Computed values

Within r2SCAN, with a whole hole, RbHfON in P4/nmm (element: O, hole: whole) is found to have a first inflection of the O K edge with a whole hole of 531.5 eV, a first peak of the O K edge with a whole hole of 532.0 eV, a cross-section at the first peak of the O K edge with a whole hole of 1.446 Mb and a tallest peak of the O K edge with a whole hole of 532.0 eV.

Within r2SCAN, with a whole hole, monoclinic thallium vanadium oxide (TlV3O8) in P21/m, No. 11 (element: O, hole: whole) is found to have a first inflection of the O K edge with a whole hole of 529.7 eV, a first peak of the O K edge with a whole hole of 530.3 eV, a cross-section at the first peak of the O K edge with a whole hole of 1.074 Mb and a tallest peak of the O K edge with a whole hole of 530.3 eV.